* orthorhombic neodymium iron telluride NdFeTe3 [No. 63]: r²SCAN+rVV10 (remark: 4f moments left out) net magnetization 0.00 μB per atom
* tetragonal AsTeF [No. 129]: r²SCAN+rVV10 net magnetization 0.00 μB per atom
* orthorhombic bismuth manganese rhodium selenide BiMnRhSe4 [No. 74]: r²SCAN+rVV10 net magnetization 0.00 μB per atom
* cubic Co-Ni-Zn compound CoNi6Zn [No. 225]: DFT (PBEsol) net magnetization 0.57 μB per atom
* Sn3Se7 [P-3m1]: r²SCAN+rVV10 net magnetization 0.00 μB per atom
* monoclinic Cu3PdSbSe5 [No. 11]: HSE06+D3 net magnetization 0.00 μB per atom
* orthorhombic Zr2TaBC2 [No. 63]: DFT (r2SCAN) net magnetization 0.00 μB per atom
* Ca2Nd2Sn2O [I4/mmm]: DFT (PBEsol) (remark: 4f moments left out) net magnetization 0.00 μB per atom